When the recoil ejection of SiF2 from the surface of bare buckled-dimer Si(100)-p(2×2) + F (10.2 nm⁻²) (5.413 eV of recoil energy imparted along the outward normal to the entire SiF2 moiety, attached via 2 Si–Si bonds with its Si lying 1.49 Å beneath the topmost atom, 1.18 nm² simulation cell, 0 K, single run) is calculated with r²SCAN molecular dynamics, the restoring force on SiF2 at 244.73 fs is 0.03 eV/Å.